Calculated properties

SrZn$_{2}$P$_{2}$ in I4/mmm by r2SCAN -> NN Zn–P separation 2.46 Å, NN Sr–P separation 3.29 Å